Simulation summary

Formula; System; Functional; Remark; Lowest segregation energy E_seg,min with respect to the most stable solute site in bulk Ir (negative if bound) [eV]
Mo at the Σ9 (114)[1-10] symmetric tilt grain boundary in fcc Ir; 0.8 solute atoms per nm²; RPBE; "the same calculation in r2SCAN missed its lab check; a lower structure may exist"; -0.33